Calculated properties

* Pd2Cu7Sn3 (Imm2): r²SCAN+rVV10 atomic volume 14.3 Å³ per atom